monoclinic KN$_{3}$ (No. 12), gap: HSE06, wavelength: 589, thickness: 500 by r2SCAN with independent particles and HSE06's gap → high-frequency dielectric constant ε$_{∞}$ in the independent-particle approximation 2.97; vs expt.: KN3 (I4/mcm): electronic permittivity 2.3
orthorhombic Te$_{2}$O$_{3}$F$_{2}$ (No. 31) by r2SCAN+D4 → net magnetization 0.0 μB/atom